Calculated properties

| formula | method | remark | result |
|---|---|---|---|
| CdSTe (Te fraction 0.125)/MgSSe (Se fraction 0.5625) heterostructure on InP(001) | HSE06 + SOC | - | conduction band step from CdS₀.₈₇₅Te₀.₁₂₅ to MgS₀.₄₃₇₅Se₀.₅₆₂₅ 1.293 eV; valence band step from MgS₀.₄₃₇₅Se₀.₅₆₂₅ to CdS₀.₈₇₅Te₀.₁₂₅ 0.810 eV; calculated energy gap of CdS₀.₈₇₅Te₀.₁₂₅ 1.626 eV; calculated energy gap of MgS₀.₄₃₇₅Se₀.₅₆₂₅ 3.729 eV |
| KPrO₂(0001) [R3̄m] on La₂O₂Te(101) [I4/mmm] | r2SCAN+rVV10 with HSE06 band edges | 4f levels left out | valence band step from La₂O₂Te to KPrO₂ -2.44 eV; conduction band step from La₂O₂Te to KPrO₂ -0.04 eV |
| Sb(0001) in contact with HfO₂(001) (tetragonal zirconia type) | r2SCAN+rVV10 | this method failed a lab check: a work of adhesion's change between two substrates | ideal work of separation 0.36 J/m²; W_adh (upper limit 2 × metal surface energy) 0.36 J/m² |
| ThRh₃(111) [Pm3̄m]/Si₃N₄(101̄0) [P6₃/m] Schottky contact | r2SCAN+rVV10 with HSE06 band edges | this method failed a lab check: a barrier's change between two metals on one substrate | n-SBH 3.84 eV; p-SBH 1.95 eV |
| Sr₀.₅Ca₀.₅SnO₃/SrHfO₃ heterostructure on Sr₀.₅Ca₀.₅SnO₃(001) | a dielectric-dependent hybrid + SOC | this method failed a lab check: barrier for electrons | conduction band step from Sr₀.₅Ca₀.₅SnO₃ to SrHfO₃ 1.980 eV |
| P63/mcm Zr5Ge3(10-10) on Fm-3m SrTe(100) | r2SCAN+rVV10 | - | shortest film–substrate distance 2.90 Å; interfacial dipole shift 0.95 eV |
| R-3m YOF(0001) on Pm-3m RuAl(111) | r2SCAN+rVV10 | this method missed its lab check | cross-plane DC dielectric constant of the film 11.3 |
| BaTiO₃(112̄0) [R3m] on TiNiSn(110) [F4̄3m] | r2SCAN+rVV10 with HSE06 band edges | - | valence band step from TiNiSn to BaTiO₃ -3.44 eV; conduction band step from TiNiSn to BaTiO₃ -0.36 eV |